First-principles data

β-Si3N4, point defect Ce(Si), 1-in-12 replacement
functional: DFT (PBE)
lattice constant a: 7.854 Å
c-axis lattice parameter: 2.995 Å
average nearest-neighbor distance at the 4-coordinate dopant site: 2.131 Å
relative change in volume per atom: 6.662 %

VSe2, free-standing 2D crystal, biaxial strain ε∥ = +1.5%
functional: DFT (r2SCAN)
remark: not the ground state; doubtful
electron work function: 5.05 eV